Crystal  Space group  Case  Theory  Remark  Result
CoTi2Si2  P4/mbm  neutral Ti vacancy, 30-atom cell  r2SCAN+rVV10  -  D(E) averaged from about 0.4 eV below to about 0.4 eV above EF 0.528 states/eV per atom
V13Pd3  Amm2, #38  neutral antisite palladium on the vanadium sublattice (Pd_V) (site 2 of 7), supercell size: 32 atoms  DFT-PBEsol  -  D(E) averaged from about 0.4 eV below to about 0.4 eV above EF 0.977 states/eV per atom
V2GaC MAX phase  -  -  rev-vdW-DF2  -  D(E) averaged from about 0.4 eV below to about 0.4 eV above EF 0.587 states/eV per atom
Ti2Ir3Rh3  P-6m2, #187  tantalum incorporated on the titanium sublattice (Ta_Ti) (site 2 of 2), 1/6 substitution  DFT-r2SCAN  -  D(E) averaged from about 0.4 eV below to about 0.4 eV above EF 0.732 states/eV per atom
Ti2CuSn  P4/mmm, #123  neutral antisite tin on the titanium sublattice (Sn_Ti), supercell size: 32 atoms  r2SCAN+SOC  -  D(E) averaged from about 0.4 eV below to about 0.4 eV above EF 0.839 states/eV per atom
PdNi7  P4/mmm, #123  gold incorporated on the palladium sublattice (Au_Pd), x_Au = 11.1%  DFT-PBEsol  -  D(E) averaged from about 0.4 eV below to about 0.4 eV above EF 1.506 states/eV per atom; spin polarization P close to the Fermi level -63.40 %; total spin magnetic moment of the cell 41.56 Bohr magnetons; largest atomic spin magnetic moment 0.698 Bohr magnetons
Ag2Cu3In  P3m1  neutral Cu vacancy (site 3 of 6), 48-atom cell  r2SCAN+D3(BJ)  -  D(E) averaged from about 0.4 eV below to about 0.4 eV above EF 0.304 states/eV per atom
In3Sn  Pm-3m, #221  -  optB86b-vdW  doubtful  D(E) averaged from about 0.4 eV below to about 0.4 eV above EF 0.544 states/eV per atom
Mn2Ni5Ge  Pbam, #55  zinc incorporated on the nickel sublattice (Zn_Ni) (site 3 of 3), 1/20 substitution  MVS  -  D(E) averaged from about 0.4 eV below to about 0.4 eV above EF 0.418 states/eV per atom; spin polarization P close to the Fermi level -18.65 %; total spin magnetic moment of the cell 41.25 Bohr magnetons; largest atomic spin magnetic moment 3.716 Bohr magnetons
TiMoCo6  Pmm2  neutral Mo-on-Ti antisite, 32-atom cell  DFT-r2SCAN  doubtful  D(E) averaged from about 0.4 eV below to about 0.4 eV above EF 0.834 states/eV per atom; spin polarization P close to the Fermi level -40.47 %; total spin magnetic moment of the cell 27.26 Bohr magnetons; largest atomic spin magnetic moment 1.618 Bohr magnetons
Ti2Mo3Si4  P21/c, #14  germanium incorporated on the silicon sublattice (Ge_Si) (next to 4 Mo, 1 Si and 4 Ti), 1/16 substitution  DFT-HSE06  -  D(E) averaged from about 0.4 eV below to about 0.4 eV above EF 0.495 states/eV per atom
Ta2NbVN4  Pmm2, #25  -  DFT-r2SCAN  -  D(E) averaged from about 0.4 eV below to about 0.4 eV above EF 0.102 states/eV per atom
Co3NiB4  Cm  -  DFT-HSE06  -  D(E) averaged from about 0.4 eV below to about 0.4 eV above EF 0.213 states/eV per atom
GeSiC  P1, #1  arsenic incorporated on the germanium sublattice (As_Ge) (site 3 of 4), 1/8 substitution  DFT-HSE06  -  D(E) averaged from about 0.4 eV below to about 0.4 eV above EF 0.070 states/eV per atom
RhHg2  P4/mmm, #123  cadmium incorporated on the mercury sublattice (Cd_Hg), 1/16 substitution  WC  -  D(E) averaged from about 0.4 eV below to about 0.4 eV above EF 0.403 states/eV per atom
Ti3PdAl2  Cmmm, #65  indium incorporated on the palladium sublattice (In_Pd), 1/6 substitution  DFT-PBEsol  -  D(E) averaged from about 0.4 eV below to about 0.4 eV above EF 0.986 states/eV per atom
Cr3Si-type Mo3Si  -  copper incorporated on the silicon sublattice (Cu_Si), 1/8 substitution  DFT-r2SCAN  -  D(E) averaged from about 0.4 eV below to about 0.4 eV above EF 0.451 states/eV per atom
Ti5ZnAl4  P4/mmm, #123  neutral titanium monovacancy (V_Ti) (site 1 of 3), supercell size: 40 atoms  DFT-PBEsol  -  D(E) averaged from about 0.4 eV below to about 0.4 eV above EF 0.889 states/eV per atom
WC-type NbN  -  molybdenum incorporated on the niobium sublattice (Mo_Nb), x_Mo = 25%  DFT-r2SCAN  -  D(E) averaged from about 0.4 eV below to about 0.4 eV above EF 0.263 states/eV per atom
Fe5Al6  Immm  -  DFT-r2SCAN  -  D(E) averaged from about 0.4 eV below to about 0.4 eV above EF 0.655 states/eV per atom; spin polarization P close to the Fermi level -37.37 %; largest atomic spin magnetic moment 2.166 Bohr magnetons
Ba3Ge2Si2  Immm  neutral Ge vacancy, 35-atom cell  DFT-PBEsol  -  D(E) averaged from about 0.4 eV below to about 0.4 eV above EF 0.598 states/eV per atom
HfRu6Zn  P-6m2, #187  -  DFT-r2SCAN  -  D(E) averaged from about 0.4 eV below to about 0.4 eV above EF 1.083 states/eV per atom; isotropic shear modulus μ (Hill approximation) 73.11 GPa; Hill Young's modulus EH 199.6 GPa; elastic tensor component C11 330.5 GPa; elastic tensor component C12 201.5 GPa; elastic tensor component C13 185.3 GPa
Ge5Si3C6  P1, #1  neutral interstitial germanium (Ge_i), supercell size: 28 atoms  PBEsol+D3(BJ)  -  D(E) averaged from about 0.4 eV below to about 0.4 eV above EF 0.104 states/eV per atom
Ba2Ir3O9  I23, #197  -  DFT (LDA)  -  D(E) averaged from about 0.4 eV below to about 0.4 eV above EF 0.544 states/eV per atom
Zr3AlN  Cmcm, #63  lead incorporated on the zirconium sublattice (Pb_Zr) (14-fold site), x_Pb = 5.56%  optB88-vdW  -  D(E) averaged from about 0.4 eV below to about 0.4 eV above EF 0.619 states/eV per atom
A15 V3Sb  -  -  r2SCAN+SOC  -  D(E) averaged from about 0.4 eV below to about 0.4 eV above EF 0.704 states/eV per atom
Nb4MoS10  R3m, #160  neutral niobium monovacancy (V_Nb) (site 4 of 4), supercell size: 45 atoms  HSE06+D3(BJ)  -  D(E) averaged from about 0.4 eV below to about 0.4 eV above EF 0.405 states/eV per atom
Hf7TiC8  R-3m  -  DFT-PBEsol  -  D(E) averaged from about 0.4 eV below to about 0.4 eV above EF 0.153 states/eV per atom
Mg4Au2Zn  R-3m  In substituting for Zn, 1 in 7  r2SCAN+SOC  -  D(E) averaged from about 0.4 eV below to about 0.4 eV above EF 0.277 states/eV per atom
MoSi2  Pnma, #62  rhenium incorporated on the molybdenum sublattice (Re_Mo), x_Re = 12.5%  DFT-PBEsol  -  D(E) averaged from about 0.4 eV below to about 0.4 eV above EF 0.127 states/eV per atom
Ti6Ir7Al16  Fm-3m, #225  neutral antisite aluminum on the titanium sublattice (Al_Ti), supercell size: 29 atoms  DFT-PBEsol  -  D(E) averaged from about 0.4 eV below to about 0.4 eV above EF 0.491 states/eV per atom
Ni3AuIn2  P-6m2, #187  neutral indium monovacancy (V_In) (9-fold site), supercell size: 36 atoms  TM  -  D(E) averaged from about 0.4 eV below to about 0.4 eV above EF 0.905 states/eV per atom